Simulation summary

The V_{La}^{×} defect (6-fold site) in triclinic La5B2N4O2 [P-1] (supercell of 26 atoms) was studied in r2SCAN meta-GGA, where its DOS near E_F (about ±0.4 eV) equals 0.149 states/eV per atom.
Within HSE06 hybrid DFT, the V_{Se}^{×} defect (next to 1 Ag, 1 Mn and 2 Sn) in orthorhombic AgMnSnSe4 [Imma] (supercell of 28 atoms) is found to have a DOS near E_F (about ±0.4 eV) of 0.218 states/eV per atom, a spin polarization near the Fermi level of 56.74 %, a net spin magnetic moment per cell of 14.25 μ_B and a largest on-site spin moment of 4.202 μ_B.
tetragonal Ba2Nb5O9 [P4/mmm] was studied in r2SCAN meta-GGA, where its DOS near E_F (about ±0.4 eV) equals 0.174 states/eV per atom.
rhombohedral Hf12Zn11CoN4 [R3m] was studied in r2SCAN meta-GGA (remark: doubtful: the average over energy may be far from the value at the Fermi level itself, and can even change the other way), where its DOS near E_F (about ±0.4 eV) equals 0.535 states/eV per atom.
Within MN12-L, tetragonal TaMoN [P4/nmm] is found to have a DOS near E_F (about ±0.4 eV) of 0.252 states/eV per atom.
The Rh_{Pt} defect in tetragonal Pt2Si [I4/mmm] (1-in-16 replacement) was studied in SOGGA11 (remark: doubtful: the cell's symmetry or starting geometry may have kept it from a lower structure), where its DOS near E_F (about ±0.4 eV) equals 0.400 states/eV per atom.
Within DFT (PBEsol), the Zr_{Si}^{×} defect in hexagonal Zr3MnAl3Si2 [P-62m] (supercell of 27 atoms) is found to have a DOS near E_F (about ±0.4 eV) of 0.653 states/eV per atom.
Within HSE06 hybrid DFT, the In_{Au} defect in tetragonal Y5Au2Sb [I4/mcm] (1-in-8 replacement) is found to have a DOS near E_F (about ±0.4 eV) of 0.570 states/eV per atom.